[PBE] orthorhombic CoFeMn2 in Pmmm: near-Fermi-level density of states (DOS, window half-width ≈ 0.2 eV) = 1.252 states/eV per atom, average Fermi velocity = 2.256 10⁵ m/s, spin polarization near EF = 43.99 %, maximum spin magnetic moment on a single atom = 2.262 μB
[PET-OMat-S (machine-learned potential)] Mg3Cd4SeTe6 in Cm, +2% biaxial strain in the (001) plane: energy difference ΔE with respect to the unstrained lattice = 3.943 meV/atom, mean in-plane stress σ∥ (positive = tensile) = 0.921 GPa
[revPBE] tetragonal barium titanate in P4mm, +1.5% biaxial strain parallel to (100) (remark: doubtful): harmonic average of the effective mass of holes over crystal directions = 1.207 m_0
[PBE] GaIn2Te3, isolated sheet: calculated minimum direct energy gap = 1.647 eV
[PBE] hexagonal Hg2Sr2CTe in P-6: near-Fermi-level density of states (DOS, window half-width ≈ 0.4 eV) = 0.287 states/eV per atom
[r²SCAN] monoclinic WTiNb2O8 in Cm, ε_[001] = +1.5%, uniaxial: a-axis length = 12.72 Å, length of lattice vector b = 3.913 Å, unit-cell edge length c = 6.474 Å, ρ = 5.917 g/cm3, ⟨dNN⟩ = 1.909 Å, smallest first-neighbour distance of titanium = 1.942 Å
[PBE] Pt in Fm-3m, +2.4% biaxial strain in the (111) plane (remark: doubtful: it includes the strain energy of another functional's geometry): energy difference ΔE with respect to the unstrained lattice = -9.109 meV/atom
[LDA] orthorhombic Ni2Pd3CoFe2 in Pmmm, +3% (100) biaxial strain, out-of-plane dimension fixed: ⟨dNN⟩ = 2.541 Å, smallest first-neighbour distance of palladium = 2.541 Å, maximum distance from Pd to its first-shell neighbors = 2.705 Å
[PET-OMat-S (machine-learned potential)] lead(II) oxide, isolated sheet, ε_biax = +1.5% in plane: energy difference ΔE with respect to the unstrained lattice = 3.148 meV/atom, average in-plane stress (tensile positive) = 0.783 N/m
[PBEsol] monoclinic ordered Cd0.25Zn0.75S0.75Te0.125Se0.125 in Pm: electron effective mass = 0.13 m_0
[PBEsol] rhombohedral In2NBr in R3m, at p = 2 GPa: harmonic average of the effective mass of holes over crystal directions = 0.833 m_0
[TPSS] trigonal SnSi5C6 in P3m1, -2.4% (0001) biaxial strain, out-of-plane dimension fixed: calculated minimum direct energy gap = 2.106 eV